AgBiSCl<sub>2</sub> (Cmcm)
functional: HSEsol
calculated band gap E<sub>g</sub>: 1.99 eV

SrHgSe<sub>2</sub> (R-3m)
functional: r2SCAN
atomic volume: 38.6 A^3/atom

manganese ditelluride (MnTe<sub>2</sub>) (Pnnm)
functional: r2SCAN+rVV10
D<sub>calc</sub>: 6.20 g/cm³
E<sub>coh</sub> per atom: 3.20 eV atom⁻¹
total DOS at the Fermi energy: 0.216 per eV per atom
observed: MnTe2 (Pa-3): density 6.15 g/cm³ (from lattice constant)

cobalt(II) hydroxide (Co(OH)<sub>2</sub>) (Fdd2)
functional: r2SCAN
enthalpy of formation: -1.03 eV atom⁻¹
observed: Co(OH)2 (phase not stated): formation enthalpy -539.7 kJ/mol (precipitated)

BaCr2F7 (C2)
functional: r2SCAN
magnetization M: 0.70 μB per atom

LiTi2Cl6 (P-1)
functional: r2SCAN+U+rVV10
atomic volume: 21.8 A^3/atom

AgAlF5 (C2/c)
functional: r2SCAN
calculated band gap E<sub>g</sub>: 0.79 eV

TiMn<sub>2</sub>Rh<sub>4</sub>Ge (P4/nmm)
functional: r2SCAN
largest atom-resolved magnetic moment: 3.95 μ_B
μ_0M_s: 1.03 T
absolute DOS spin polarization at E<sub>F</sub>: 48 %
E(lowest non-FM order) − E(FM): 43.6 meV per magnetic atom

SmNiAs (P6<sub>3</sub>/mmc)
functional: PBE
enthalpy of formation: -1.05 eV atom⁻¹

2H-MoSe2 (P63/mmc)
functional: r2SCAN+rVV10
magnetization M: 0.00 μB per atom

HfNi<sub>2</sub>Be<sub>3</sub> (P6/mmm), ISPIN = 1
functional: PBE
enthalpy of formation: -0.44 eV atom⁻¹

RaMn<sub>3</sub>O<sub>6</sub> (Cmcm)
functional: r2SCAN
magnetization M: 0.00 μB per atom

AgIr(SO<sub>4</sub>)<sub>2</sub> (C2/m)
functional: HSE06
calculated band gap E<sub>g</sub>: 3.63 eV

SnP<sub>2</sub>Se<sub>3</sub>S<sub>3</sub> (R3)
functional: HSE06+D3
enthalpy of formation: -0.28 eV atom⁻¹

SrMnIrO<sub>6</sub> (P-31c)
functional: r2SCAN
calculated band gap E<sub>g</sub>: 0.59 eV

Sc3SbSe6 (C2/m)
functional: r2SCAN+rVV10
enthalpy of formation: -1.50 eV atom⁻¹

Sb<sub>3</sub>O<sub>4</sub>Cl (P2/c)
functional: r2SCAN
D<sub>calc</sub>: 5.26 g/cm³
energy relative to competing phases: 1 meV per atom
E<sub>coh</sub> per atom: 3.91 eV atom⁻¹

P<sub>3</sub>O<sub>5</sub>F<sub>3</sub> (P1)
functional: r2SCAN+D4
D<sub>calc</sub>: 2.61 g/cm³
energy relative to competing phases: 35 meV per atom

NiBeB (Cmcm)
functional: r2SCAN
magnetization M: 0.00 μB per atom

NaZn2AlO4 (I-4)
functional: HSE06
magnetization M: 0.00 μB per atom

cubic perovskite rubidium manganese trichloride
functional: HSE06
calculated band gap E<sub>g</sub>: 5.36 eV

NaMnGa<sub>2</sub>As (P4/nmm)
functional: PBE
D<sub>calc</sub>: 4.89 g/cm³
energy relative to competing phases: 100 meV per atom
E<sub>coh</sub> per atom: 2.85 eV atom⁻¹
total DOS at the Fermi energy: 0.37 per eV per atom

Hf2AsTe (R3m)
functional: r2SCAN
D<sub>calc</sub>: 10.53 g/cm³
E<sub>coh</sub> per atom: 5.25 eV atom⁻¹
total DOS at the Fermi energy: 0.75 per eV per atom

Cs2AuN3 (P4/mmm, #123)
functional: r2SCAN
calculated band gap E<sub>g</sub>: 2.32 eV